DFT results

Q: What does LDA give for BaPd2CSe (P4mm, tetragonal) (+1% biaxial strain parallel to (100))?
A: The electronic density of states near the Fermi level (within about 0.2 eV) is 0.357 states/eV per atom.